With r2SCAN+rVV10, we obtain for Ta(NtBu)(NEt2)3 adsorbed on Ru(0001), with a full layer of H in fcc hollows (undissociated, 0.63 molecules/nm²) (remark: at best metastable, as a reacted form is lower in r2SCAN+rVV10) a closest nonbonded contact between adsorbate H and surface Ru of 2.73 angstrom, a largest Δr(Ta–N) upon adsorption of -0.012 angstrom and a largest Δr(C–H) upon adsorption of 0.011 angstrom.

Calculations on an In atom (with a share of the trapped electrons; neighbours O at 2.05, 2.23, 2.37 and 2.63 Å; nearest metal In at 2.90 Å; 1.44 Å from the defect) at an O vacancy holding one H (charge -1; as H on metal; the missing O was bonded to 2 In and 1 Ga; nearest metals In at 1.4 Å, In at 1.8 Å, Ga at 2.3 Å, Zn at 3.4 Å and Zn at 3.4 Å) in amorphous In-Ga-Zn oxide (In:Ga:Zn = 1:3:2) with r2SCAN ΔSCF (remark: not checked against measurements; a learned potential made the glass; metals trap two of the electrons, and in HSE06 such forms are almost never as stable as charge +1; without the cell's charged background, about 0.2 eV higher per unit of positive charge) yield an In 3d core-level binding energy shift relative to the In average in the defect-free film of -0.37 eV.

Calculations on a wurtzite AlN(0001) capacitor with short-circuited Mo(110) electrodes (6 cation layers, mismatch taken up by straining the bcc Mo, abrupt interfaces, no domain walls) with r2SCAN+rVV10 (remark: this method missed its lab check; the film is so thin that its interfaces distort its middle; includes any change in the interface's bonding) yield a change in electron barrier height on polarisation reversal (pointing away from the electrode minus towards it) of -0.65 eV, a change in electron Schottky barrier height on polarization reversal, scaled to a thick film (P away from minus toward the electrode) of -0.63 eV and an eff. screening length of -0.020 angstrom.

With PBE0-D3(BJ)//ωB97X-D3(BJ), we obtain for the gas-phase electron-impact dissociative ionization RuF(CO)₄ + e⁻ → CO⁺ + RuF(CO)₃ + 2e⁻ (remark: not checked against measurements) a thermochemical onset at 0 K of 15.05 eV.

With LAK on r2SCAN geometries, we obtain for a Zn atom (bonded to 4 O at 1.91 to 2.08 Å) in amorphous mixed oxide of indium, gallium and zinc in the atomic proportions 1:1:2 (quenched structure 4, no defects) (remark: such values missed their lab check; a learned potential made the glass; the sign means little, as η is near 1) a ⁶⁷Zn NQCC (C_Q) of -24.8 MHz.

With optB88-vdW//r2SCAN+rVV10, we obtain for Mo(CO)6 adsorbed on a full inhibitor layer of HCOOH (bound by HCOOH + OH* → CHO2* + H2O; 4.5 per nm²) on amorphous Al₂O₃ with 7.2 OH/nm² (slab cell with a surface area of 1.11 nm²) (remark: not checked against measurements; one patch of a glass that a learned potential made; the slab has a lower form) an energy of molecular adsorption, with negative values meaning bound of -0.75 eV.

With transition-state theory on r2SCAN+rVV10, we obtain for the reaction Si-O + H2 → Si-H + H-O of one molecule with one Si-O bond in organosilicate glass (SiCOH) with one methyl group to three Si (modelled as Si30C10O55H30) (at one 1.63 Å bond picked for a low product, with the attacked Si bonded to 3 O and 1 C, and the leaving O to 2 Si at an angle of 145° to the bond) (remark: not checked against measurements; the glass is a bond-switching model; no tunnelling or back reaction) a log10 of the pre-exponential factor in s⁻¹ at 25 °C, including the zero-point contribution of 9.7, a log10 of the rate constant in s⁻¹ from the pre-reaction complex at 400 °C of -9.9, a log10 of the number of reactions per bond per second at 400 °C when equilibrated with the gas at 1 bar of -13.2, a log10 of the pre-exponential factor in s⁻¹ at 400 °C, including the zero-point contribution of 9.7, a log10 of the rate constant in s⁻¹ from the pre-reaction complex at 900 °C of -1.7 and a log10 of the number of reactions per bond per second at 900 °C when equilibrated with the gas at 1 bar of -4.8.

Calculations on an O atom (in a molecule with no bond to the surface; bonded to C and Si; accepting an H bond from O; one of 4 alike) of intact adsorbed Si(OEt)4 on hydroxylated α-cristobalite SiO₂(101) (single silanols, 4.9 OH/nm²) (adsorbate coverage of 0.61 per nm²) with r2SCAN ΔSCF on r2SCAN+rVV10 geometries (remark: not checked against measurements) yield a binding-energy shift ΔE_b of the O 1s photoelectron line from that of O bound to C and Si in gaseous tetraethyl orthosilicate (TEOS) of 0.75 eV, an initial-state part of the O 1s shift (relative to O bonded to C and Si in gaseous Si(OEt)4) of 1.41 eV and a final-state (screening) part of the O 1s shift (relative to O bonded to C and Si in gaseous Si(OEt)4) of -0.66 eV.

With r2SCAN+rVV10//rev-vdW-DF2, we obtain for Rh(C2H5)F3 adsorbed on Al/Rh-terminated RhAl(110) (remark: the same calculation in rev-vdW-DF2 missed its lab check) a formation energy referenced to solid Rh and gas-phase CH₄, HF and H₂ of -0.33 eV.

With DD-PBE0, we obtain for an O vacancy in amorphous InGaZnO4 (cooled at 270 K/ps) (168-atom sample no. 7, Fermi level at the conduction band minimum, against ½O2) (remark: a learned potential made the glass; not checked against measurements) a defect formation energy at the lowest-energy site, q = 0 of 2.57 eV.

With LAK ΔSCF on r2SCAN geometries, we obtain for an O atom (neighbours In at 2.10 Å (which has 5 O), In at 2.15 Å (5 O), In at 2.18 Å (4 O); 2.34 Å from the defect) at an O vacancy holding one H (charge -1; as H on metal; the missing O was bonded to 2 In, 1 Ga and 1 Zn; nearest metals Zn at 1.8 Å, In at 1.8 Å, Zn at 2.5 Å, In at 2.7 Å and In at 3.5 Å) in amorphous mixed oxide of indium, gallium and zinc in the atomic proportions 4:1:1 (remark: not checked against measurements; a learned potential made the glass; it may ionize in a larger cell; metals trap two of the electrons, and in HSE06 such forms are almost never as stable as charge +1; without the cell's charged background, about 0.2 eV higher per unit of positive charge) an O 1s core-level binding energy shift relative to the O average in the defect-free film of -0.99 eV.

Calculations on the gas-phase reaction AsMe2(nPr) → AsMe2 + nPr with a collision-limit estimate on r2SCAN-D4//PBE0-D3(BJ) (remark: not checked against measurements) yield a maximum possible log10 k∞ at 200 °C, k∞ in s⁻¹ of -6.4, a maximum possible log10 k∞ at 300 °C, k∞ in s⁻¹ of -1.9 and a maximum possible log10 k∞ at 400 °C, k∞ in s⁻¹ of 1.3.

Calculations on a substitutional iodine atom (I_C) in cubic diamond (C) (charge state +1, free-carrier scattering neglected, defect concentration 1 × 10²⁰ cm⁻³) with r2SCAN + T-matrix and Boltzmann transport (remark: this method missed its lab check on dopants that give free carriers) yield a lattice thermal conductivity at 300 K with defect scattering from the mass difference only of 520 W m⁻¹ K⁻¹ and a κ_lat at 300 K with the defect modeled as a pure force-constant perturbation of 493 W m⁻¹ K⁻¹.

Calculations on gaseous Hguan (name: N,N'-diisopropyl-N'',N''-dimethylguanidine) with ωB97X-D3(BJ) yield a smallest carbon-hydrogen bond distance of 1.096 angstrom, a max. C-H bond distance of 1.111 angstrom, a shortest C–C bond length of 1.528 angstrom, a largest bonded C–C distance of 1.533 angstrom, a smallest carbon-nitrogen bond distance of 1.277 angstrom and a max. C-N bond distance of 1.472 angstrom.

Calculations on orthorhombic TaNiTe₂ [Pmna] (structure relaxed with r2SCAN, axes chosen so that a > b > c) with r2SCAN+SOC (remark: without dispersion, so weakly bound layers or chains may lie too far apart) yield a mean Fermi velocity v_F of 2.51 ×10⁵ m/s.

Calculations on the gas-phase electron-impact dissociative ionization e + GeCl(OH) → GeCl⁺ + OH + 2e with CCSD(T)//ωB97X-D3(BJ) (remark: not checked against measurements) yield a thermochemical onset at 0 K of 11.86 eV.

Calculations on one Ru atom on a free-standing trigonal-prismatic (1H) MoTe₂ monolayer lacking one Te atom in the upper face and the Te atom directly beneath it with rev-vdW-DF2 on r2SCAN+rVV10 geometries (remark: the same calculation in r2SCAN+rVV10 missed its lab check) yield an E_sheet + E_free atom − E_sheet+atom at the most stable site of 5.94 eV, an energy at the penetration transition state, referenced to the free atom of -5.37 eV, a ΔE at the most stable site, relative to an adatom on the defect-free sheet of -2.93 eV and an energy difference between the penetration transition state and an adatom on the pristine sheet, positive if the transition state is higher of -2.36 eV.

With r2SCAN+rVV10, we obtain for tetragonal P42/nmc ZrO₂ with Y and W substituting 12.5% and 6.25% of the cations, respectively (relaxed lattice parameters and positions (zero stress), one Zr₂₆Y₄W₂O₆₄ SQS, no configurational averaging) (remark: the tetragonal cell is distorted, and is tetragonal only on average) an ECN(O) of 3.2 and an average length of bonds to O of 2.131 angstrom.

With RPBE, we obtain for a pseudomorphically strained Fe thin film on face-centered cubic Co(110) (remark: the same calculation in r2SCAN+rVV10 missed its lab check on wetting) a wetting energy per atom for monolayer 1 (relative to unstrained bulk metal, negative if wetting is favorable) of -0.03 eV, an energy cost per atom of growing monolayer 2 from strain-free bulk metal of 0.15 eV, an energy cost per atom of growing monolayer 3 from strain-free bulk metal of 0.06 eV, an energy per unit area to cover the bare substrate with one monolayer taken from the bulk metal of -0.06 J/m², a first-layer binding energy per atom with respect to isolated gas-phase atoms (positive if bound) of 4.30 eV and an energy per film atom to move the first monolayer from on top of the substrate to just below its top layer of 0.09 eV.

With LDA on r2SCAN+rVV10 geometries, we obtain for a shorted W(110)/t-HfO₂(100) (P42/nmc)/W(110) capacitor (8 cation planes thick, clamped to the polar phase's lattice, pseudocubic indices, fourfold axis in the plane along the polar phase's long axis, bcc W strained to fit the film, abrupt single-domain model) (remark: not checked against measurements) an electric field across the film thickness (magnitude) of 0.1 MV/cm.

With r²SCAN, we obtain for an additional rhodium atom in the amorphous Al₂O₃ matrix (charge state q = -1, lowest-energy site per supercell, averaged over supercells) (remark: this method missed its lab check; a learned potential made the glass) a distance from Rh to its nearest neighbor of 2.10 angstrom.

With harmonic transition-state theory on RPBE//rev-vdW-DF2, we obtain for *HCN → *CH + *N on NiSi₂(111) (Si-terminated) (remark: only an estimate, as no saddle converged) a log10(k_f/s⁻¹) at 200 °C of -10.5, a log10(k_f/s⁻¹) at 300 °C of -6.4, a log10(k_f/s⁻¹) at 400 °C of -3.5, a log10 of the reverse rate constant in s⁻¹ at 300 °C, per site at unit coverages of 2.2 and a log10 γ at 300 °C, γ = reaction probability per gas-surface collision of -20.7.

Calculations on the gas-phase reaction Ti(MeCp)(OtBu)3 → Ti(MeCp)(OH)(OtBu)2 + Me2C=CH2 with PBE0-D3(BJ) yield an imaginary frequency of the transition state (absolute value) of 1070 cm-1, a transition-state C-H bond length (bond being broken) of 1.203 angstrom, a transition-state O-C bond length (bond being broken) of 2.309 angstrom and an interatomic distance between oxygen and hydrogen in the transition state, for the bond that forms of 1.530 angstrom.

With HSE06 on r2SCAN geometries, we obtain for 4H-SiC (space group P6₃mc) in which P replaces 6.25% of the C atoms (3.0×10²¹ cm⁻³) (neutral impurity under periodic boundary conditions, hexagonal-layer site surrounded by 4 Si, site-symmetry group 3m, cell held at the undoped r2SCAN lattice, without spin-orbit coupling) (remark: not checked against measurements; another form is close in energy, and other methods may prefer it; its carriers are neither clearly free nor bound) an energy of the lowest VBM-derived level in the doped crystal relative to the undoped VBM of -0.439 eV, a spectral weight (SW) of the lowest of the levels split from the top of the valence band of 32 %, a change in energy with doping of the next-to-lowest level arising from valence band edge splitting of 0.356 eV and a Bloch spectral weight of the second level of the split VBM in order of increasing energy of 62 %.